Simulation summary

low-density amorphous structure of InGaZnO4 at 5.53 grams per cubic centimetre, O atom (bonded to 2 Ga and 1 Zn; 3.87 Å from the defect) at an O vacancy (charge 0; the missing O was bonded to 1 In, 1 Ga and 1 Zn; nearest metals Zn at 2.2 Å, In at 2.2 Å, Ga at 2.6 Å, Zn at 3.2 Å and Zn at 3.3 Å) by DFT-r2SCAN (remark: such values missed their lab check; a learned potential made the glass; it may ionize in a larger cell) -> quadrupole coupling C_Q of ¹⁷O 5.22 MHz, field-gradient asymmetry η 0.69
hydroxylated m-HfO2(-111) with terminal and bridging OH coverages of 2.3 and 2.3 nm⁻², C atom (in C4H12NSi; bonded to 3 H and Si; one of 2 alike) of the adsorbed product of the step O-H* + SiMe2(NMe2)2 → O-SiMe2(NMe2)* + HNMe2, coverage = 0.76/nm2 by r2SCAN on r2SCAN+rVV10 geometries (remark: the product may have lower forms) -> Bader charge of C (ground state) -0.69 e, Bader charge of C (with the core hole, counting its charge) -1.40 e, adsorbate's gain of Bader electrons with the core hole (which overstates the charge transfer) 0.12, range of the initial-state C 1s shifts over the like atoms (highest less lowest) 0.22 eV
the bcc Mo(110) / about 10 Å of melt-quenched W2C / bcc Mo(110) junction, the lowest in energy of 3 small samples, listed from the bottom up, close-packed rows parallel by LAK + Landauer transport (remark: the same calculation in r2SCAN missed its lab check on sharp joins of pure metals; a learned potential made the glass; the film has reacted with the leads) -> specific resistance 2.74 fΩ m², mean electron reflection probability 75.4 %, Landauer conductance per area 0.2749 ×10¹⁵ S/m²
the aqueous oxidation of the Ge-Si bond of Ge(SiH3)(OH)2-SiH3 (a cluster model of SiGe) by peracetic acid, 3 further explicit waters, etchant at 1 mol/L, multistep oxidation by ωB97M-V/C-PCM//B3LYP-D4 (remark: this method missed its lab check) -> Gibbs energy of the reactant complex relative to the separated reactants (25 °C) 22.2 kJ/mol, Gibbs energy of the first transition state relative to the separated reactants (Ge-O forms and 3 H transfers, 25 °C) 75.6 kJ/mol, Gibbs energy of the first intermediate relative to the separated reactants (adduct, 25 °C) 22.7 kJ/mol, Gibbs energy of the second transition state relative to the separated reactants (Si-O forms and Ge-O breaks, 25 °C) 79.2 kJ/mol, Gibbs energy of the second intermediate relative to the separated reactants (with the bond whole, 25 °C) 65.0 kJ/mol, Gibbs energy of the third transition state relative to the separated reactants (Ge-O forms, Ge-Si breaks, O-O breaks and 2 H transfers, 25 °C) 73.2 kJ/mol